Simulation summary

(0001) face of beta-Si3N4 bearing 6.0 NH2 and 6.0 NH species per square nanometre, N atom (in CH5GaN; bonded to 2 H and Ga; accepting 2 H bonds from N, donating an H bond to N) of the adsorbed product of the step N-GaMe2* + NH3 → N-GaMe(NH2)* + CH4 (earlier: GaMe3 binds at N-H and loses Me as CH4), at a coverage of 0.67/nm² by PBEsol ΔSCF on r2SCAN+rVV10 geometries (remark: not checked against measurements; the product may have lower forms) -> ΔBE(N 1s) vs. gas-phase NH3 (reference N bonded to 3 H) -4.19 eV
α-cristobalite SiO2(101) surface with 4.9 single silanol groups per nm², N atom (in C10H26HfN3; bonded to 2 C and Hf; one of 2 alike) of the adsorbed product of the step O-Hf(NEt2)3* → O-Hf(NHEt)(NEt2)2* + CH2=CH2 (earlier: Hf(NEt2)4 binds at O-H and loses NEt2 as HNEt2), at a coverage of 0.61/nm² by HSE06 ΔSCF on r2SCAN+rVV10 geometries (remark: not checked against measurements; the product may have lower forms) -> core-level N 1s binding-energy shift (relative to N bonded to 2 C and Hf in gaseous Hf(NEt2)4) 0.18 eV
OH-terminated amorphous Al2O3 (7.2 OH nm⁻²), N atom (bonded to C and N, and to Al of the surface) of intact adsorbed 1,2,4-triazole, at a coverage of 0.90/nm² by r2SCAN ΔSCF on r2SCAN+rVV10 geometries (remark: not checked against measurements; one small patch, and a learned potential made the glass; the surface is metastable, as it has a lower form) -> core-level N 1s binding-energy shift (relative to N bonded to C and N in gaseous triazole) 0.27 eV, initial-state part of the N 1s shift (relative to N bonded to C and N in gaseous triazole) 1.36 eV, final-state (screening) part of the N 1s shift (relative to N bonded to C and N in gaseous triazole) -1.09 eV
w-aluminum nitride, Al vacancy defect, charge -3, atom: N with 3 Al at 1.78 to 1.80 Å, 2.1 Å from the defect by PBEsol ΔSCF on r2SCAN geometries (remark: such values missed their lab check) -> ΔBE(N 1s) vs. defect-free bulk -2.95 eV
wurtzite GaN (P63mc), S on N's site next to a vacancy of Ga, charge -2, atom: N with 3 Ga at 1.85 Å, 2.1 Å from the defect by PBEsol ΔSCF on r2SCAN geometries (remark: such values missed their lab check) -> ΔBE(N 1s) vs. defect-free bulk -2.13 eV
Mo(110) (clean surface), N atom (bonded to 2 C and Si, and to Mo of the surface) of intact adsorbed SiMe3(NMe2), at a coverage of 0.89/nm² by r2SCAN ΔSCF on r2SCAN+rVV10 geometries (remark: not checked against measurements; at best metastable, as a reacted form is lower) -> N 1s core-electron binding energy shift (ΔCEBE) from N with 2 C and one Si as bonded neighbours in an isolated DMATMS molecule, adsorbate-free work function added 0.59 eV, N 1s BE shift (initial-state only, adsorbate-free surface WF added, vs. N bound to 2 C and Si in TMSDMA gas) 3.05 eV, relaxation contribution to the N 1s XPS chemical shift (referenced to N with 2 C and one Si as bonded neighbors in TMSDMA vapor, work function of the surface before adsorption added) -2.46 eV
monoclinic hafnium oxide, substitutional F impurity at the O site complexed with an interstitial N atom, charge 0, on the O site with 3 Hf at 2.04 to 2.14 Å, atom: N with 1 O at 1.51 Å and 3 Hf at 2.10 to 2.15 Å, part of the defect by HSE06 ΔSCF on r2SCAN geometries (remark: such values missed their lab check) -> N 1s core-level shift with respect to N_O in the -1 charge state 2.32 eV
tetragonal HfSiO4 (hafnium silicate) (I4_1/amd), substitutional N impurity at the O site complexed with an O vacancy defect, charge -1, atom: N with 1 Si at 1.67 Å and 2 Hf at 2.03 to 2.11 Å, part of the defect by PBEsol ΔSCF on r2SCAN geometries (remark: such values missed their lab check) -> N 1s core-level shift with respect to N_O in the -1 charge state 0.21 eV
bare Si(100) slab with p(2×2) dimer buckling, N atom (in C4H13N2Si; bonded to 2 C and Si) of reacted SiH(NMe2)3 (split into C4H13N2Si (on Si) and C2H6N (on Si)), at a coverage of 0.85/nm² by HSE06 ΔSCF on r2SCAN+rVV10 geometries (remark: not checked against measurements; other products may be lower) -> N 1s BE shift relative to N coordinated to 2 C and one Si in tris(dimethylamino)silane (TDMAS) vapor 0.45 eV
Ir(111) (clean surface), N atom (in N2; bonded to N, and to Ir of the surface) of reacted N2O (split into N2 (on Ir) and O (on Ir)), at a coverage of 0.98/nm² by PBEsol ΔSCF on r2SCAN+rVV10 geometries (remark: not checked against measurements; other products may be lower) -> core-level N 1s binding-energy shift (relative to N bonded to N and O in gaseous N2O, after adding the adsorbate-free surface's work function) -6.15 eV
SiO2/Si3N4 (model 2), N atom (bonded to 3 Si at 1.70 to 1.75 Å; 6.5 Å into the amorphous Si3N4 from the interface) in a stack by PBEsol ΔSCF on HSE06 geometries (remark: atoms' shifts narrowly missed their lab check; one small model of the interface) -> N 1s binding energy shift relative to the average inside the amorphous Si3N4 0.29 eV, initial-state shift ΔEB of the N 1s level relative to its mean in the interior of the amorphous Si3N4 0.32 eV, final-state contribution to the N 1s core-level shift relative to the mean line inside the amorphous Si3N4 -0.03 eV
Ru(0001) (clean surface), N atom (bonded to 2 C and Sn; one of 2 alike) of intact adsorbed Sn(NMe2)4, at a coverage of 0.99/nm² by r2SCAN ΔSCF on r2SCAN+rVV10 geometries (remark: not checked against measurements; partly dissociated, with a bond stretched by over 18%; at best metastable, as a reacted form is lower) -> work-function-corrected N 1s binding energy shift (adsorbate-free surface Φ added) from N bonded to 2 C and Sn in tetrakis(dimethylamido)tin(IV) vapour -1.07 eV, N 1s core-level shift in the initial-state approximation, referenced to N with 2 C and one Sn as bonded neighbors in gaseous Sn[N(CH3)2]4, with the pre-adsorption work function added 0.93 eV, final-state (screening) part of the N 1s shift (relative to N bonded to 2 C and Sn in gaseous Sn(NMe2)4, after adding the adsorbate-free surface's work function) -2.00 eV